Relaxed structures from a DFT study of the aqueous oxidation of the Si-Si bond of Si(NH2)3-SiH3 (a cluster model of silicon-rich nitride) by peracetic acid; 3 further explicit waters, multistep oxidation

They can include metastable forms and fragments. Learned potentials proposed many of the starting structures.

The reactants' complex (2 C, 19 H, 3 N, 6 O and 2 Si atoms, singlet), relaxed in B3LYP-D4 in a continuum of water:
32
pbc="F F F"
N -1.328 -0.988 0.37
Si 0.003 -1.758 -0.451
N 1.217 -0.535 -0.68
N -0.431 -2.257 -2.058
Si 0.692 -3.53 0.935
O -0.604 0.077 2.728
O -0.353 1.439 2.376
C 0.953 1.697 2.101
C 1.13 3.135 1.72
O 1.819 0.851 2.139
O -2.074 2.327 0.04
O 0.001 1.767 -1.702
O -1.359 0.063 -3.512
H -2.086 -1.612 0.655
H -1.744 -0.185 -0.111
H 1.933 -0.754 -1.376
H 1.686 -0.216 0.17
H -1.197 -2.931 -2.12
H 0.333 -2.597 -2.647
H 1.173 -3.042 2.257
H 1.808 -4.272 0.287
H -0.415 -4.496 1.181
H -0.872 -0.335 1.823
H 2.068 3.506 2.154
H 1.213 3.178 0.622
H 0.281 3.753 2.038
H -1.327 2.171 -0.583
H -1.699 2.102 0.906
H 0.672 2.439 -1.895
H 0.496 0.986 -1.321
H -0.919 0.774 -3.002
H -1.069 -0.758 -3.044

The products' complex (2 C, 19 H, 3 N, 6 O and 2 Si atoms, singlet), relaxed in B3LYP-D4 in a continuum of water:
32
pbc="F F F"
N -0.536 1.303 1.363
Si 0.137 -0.527 1.512
N -0.403 -0.61 3.13
N 0.816 -2.37 1.649
Si -2.367 -1.384 -0.176
O -0.835 -1.003 0.252
O -0.904 2.035 -1.389
C -0.183 1.471 -2.254
C -0.837 0.685 -3.377
O 1.092 1.502 -2.237
O 1.667 -0.09 1.046
O 2.32 -0.924 -1.607
O 2.255 2.317 0.008
H 0.007 1.983 1.904
H -0.55 1.634 0.378
H -0.265 -1.412 3.739
H 1.787 2.109 -0.854
H 1.206 -2.677 0.753
H 0.087 -3.046 1.896
H -2.379 -1.736 -1.614
H -3.277 -0.233 0.058
H -2.854 -2.542 0.617
H -1.503 1.381 1.697
H -0.424 0.997 -4.348
H -0.595 -0.382 -3.246
H -1.928 0.807 -3.378
H -0.84 0.163 3.623
H 2.182 -0.797 -0.646
H 1.565 -2.472 2.342
H 1.908 -0.115 -1.982
H 1.796 3.089 0.37
H 1.857 0.845 0.769

An intermediate (2 C, 19 H, 3 N, 6 O and 2 Si atoms, singlet), relaxed in B3LYP-D4 in a continuum of water:
32
pbc="F F F"
N -0.74 1.155 2.235
Si -0.109 1.213 0.323
N -1.688 0.63 -0.157
N 1.143 0.052 0.727
Si 0.358 3.536 0.428
O 0.479 1.396 -1.386
O 0.372 0.179 -2.182
C 1.563 -0.32 -2.556
C 1.376 -1.516 -3.445
O 2.632 0.155 -2.227
O 0.851 -2.598 -0.162
O -1.516 -1.623 2.855
O -1.869 -2.167 0.18
H -1.543 1.769 2.405
H -1.031 0.199 2.518
H -1.952 0.815 -1.124
H -2.485 0.835 0.445
H 1.351 -0.118 1.71
H 0.955 -1.657 0.158
H 1.777 3.845 0.092
H -0.494 4.321 -0.509
H 0.113 4.089 1.792
H -0.952 -2.479 0.006
H 1.596 -1.207 -4.48
H 2.099 -2.29 -3.154
H 0.353 -1.909 -3.397
H 1.231 -3.143 0.543
H 2.023 0.197 0.232
H -0.012 1.451 2.892
H -1.713 -1.897 1.923
H -1.816 -1.193 -0.015
H -2.354 -1.722 3.329
